Task: estimate the DFT-HSE06 result for Zr2NiSb [Amm2].
Answer: E_form -0.64 eV per atom